Computed values

formula & symmetry & system & method & remark & vacuum work function [eV] \\
\hline
Mg3Pd & - & slab model of the (11-20) surface, thickness ≈ 12 Å, Au substituted for the outermost Mg & HISS & - & 4.50 \\
Mg5Ni & P4/mmm & (101) surface, 9.0 Å film & GGA-PBEsol & - & 3.40 \\
TaMoSe3Te & - & Ga substituting for Mo (next to 3 Se and 3 Te) in a sheet, 1 in 6 & GGA-PBEsol & - & 5.06 \\
rhombohedral Zn3Al & R-3m & (11-20)-oriented surface, 7.0 Å thick film & r²SCAN & - & 4.24 \\
tetragonal TaPd8 & I4/mmm & (100)-oriented surface, 12.4 Å thick film & r²SCAN & - & 4.67 \\
orthorhombic Mg2In5Bi & Pbam & (100)-oriented surface, 16.9 Å thick film & BEEF-vdW & doubtful: the cells may differ in a second way, such as a distortion that only some of them made, so their differences needn't come from the stated change & 4.15 \\
orthorhombic Pt3Au & Pmmm & (110)-oriented surface, 9.1 Å thick film & r2SCAN+SOC & - & 5.62 \\
LaScNi2Ga2 & P-3m1 & (10-10) surface, 11.0 Å film & r2SCAN+rVV10 & - & 4.44 \\
Ta2W3Si10 & C2/m & (001) surface, 10.2 Å film & mTASK & - & 3.45 \\
orthorhombic LaNi2Zn5 & Immm & (010)-oriented surface, 7.2 Å thick film & r2SCAN+rVV10 & - & 3.99 \\
hexagonal Zr3Co2PtAl3 & P-62m & (10-10)-oriented surface, 18.0 Å thick film & r²SCAN & - & 3.80 \\
Co2PtNi3Al6 & P2/m & (100) surface, 18.3 Å film & r²SCAN & - & 4.75 \\
tetragonal CrCu8 & I4/mmm & (110)-oriented surface, 10.8 Å thick film & r²SCAN & - & 4.46 \\
Ag3Al & - & slab model of the (11-20) surface, thickness ≈ 9 Å & HSE12s & doubtful & 4.20 \\
orthorhombic HfMoGe & Pnma & (001)-oriented surface, 12.4 Å thick film & r2SCAN+SOC & - & 4.36 \\
HfTi4MoN6 & C2/m & (100) surface, 9.1 Å film & GGA-PBEsol & - & 3.50 \\
tetragonal TaIr2Ga & I4/mmm & (100)-oriented surface, 4.0 Å thick film & GGA-PBEsol & - & 4.92 \\
hexagonal TiAuAl & P-6m2 & (11-20)-oriented surface, 6.5 Å thick film & HSE & - & 4.54 \\
monoclinic W4Mo3 & C2/m & (001)-oriented surface, 15.6 Å thick film & BEEF-vdW & - & 4.26 \\
Pb5Se2Te3 & I4/mmm & (100) surface, 6.7 Å film & LDA & - & 4.50 \\
ScZrBi & - & slab model of the (001) surface, ~8 Å thick, indexed on the ordered crystal's axes & HSE & - & 2.70 \\
TaAlSi & P3212 & (0001) surface, 9.0 Å film & MS-B86bl & - & 3.90 \\
Cu2GeTe3 & - & slab model of the (010) surface, thickness ≈ 13 Å, Se substituted for the outermost Te & BEEF-vdW & - & 4.88 \\
hexagonal BaPdAs & P-6m2 & (11-20)-oriented surface, 8.6 Å thick film & GGA-PBEsol & - & 3.34 \\
tetragonal Ba3Mg2Zn & P4/mmm & (110)-oriented surface, 11.6 Å thick film & HSE & - & 2.42 \\
tetragonal SrPt2GaAl & I-4m2 & (100)-oriented surface, 8.4 Å thick film & r2SCAN+SOC & - & 3.61 \\
monoclinic La8AgGa2 & C2/m & (100)-oriented surface, 18.1 Å thick film & r2SCAN+SOC & - & 2.87 \\
monoclinic Fe8Al2Si & C2/m & (001)-oriented surface, 10.6 Å thick film & N12 & - & 4.01 \\
Pt2AuSn4 & - & slab model of the (0001) surface, approximately 9 Å thick, indexed in the ordered unit cell, with Si on the outermost Sn sites & WC & - & 4.83 \\
AgBi2F8 & C2/m & (110) surface, 10.5 Å film & GGA-PBEsol & - & 6.70 \\
orthorhombic ScNiP & Pnma & (001)-oriented surface, 10.5 Å thick film & WC & doubtful & 2.43 \\
monoclinic TiCu3O4 & Cm & (010)-oriented surface, 4.4 Å thick film & HISS & - & 5.80 \\